DFT results

[HSE06 hybrid DFT] SrZnBiH (P3m1), (11-20) surface, 6.7 Å film: ionization potential = 4.5 eV
[r2SCAN meta-GGA] Nb2 Ni3 Si1 (P63/mmc): formation energy = -0.5 eV per atom
[HSE06 hybrid DFT] LaLuO3 (lanthanum lutetium oxide) (C2/m): bulk modulus = 129 GPa
[DFT (PBEsol)] S1 Sc2 Si1, thin (11-20)-oriented layer, roughly 7 Å in thickness, a {110} face of the cubic parent, outermost scandium substituted with indium (remark: doubtful): density of states within about 0.2 eV of the Fermi level = 0.245 states/eV per atom